{"formula": "Ru(0001), with a quarter layer of O in hcp hollows (2×2)", "case": "surface Ru atom (bonded to 9 Ru, and to Se of the adsorbate; 1.2 Å below the adsorbate-free surface's top heavy atom) beside intact adsorbed H2Se, coverage 0.99 per nm²", "xc": "r2SCAN on r2SCAN+rVV10 geometries", "remark": "at best metastable, as a reacted form is lower", "Bader charge of Ru (ground state) [e]": 0.00, "Bader charge of Ru (with the core hole, counting its charge) [e]": -0.29}